Calculated properties

With TASK, we obtain for a silicon vacancy near the interface between SiO2 and Si0.75Ge0.25(001) strained to the Si lattice (located in Si0.75Ge0.25, interface 1 at a distance of 3.5 Å) (remark: one site in one model; one charge is only metastable; a nearby site is lower; a lower state of another sort isn't counted; includes a wider rearrangement of the stack; the same calculation in HSE06 missed its lab check) a transition level above valence band of Si0.75Ge0.25 (+1/0) of -0.53 eV.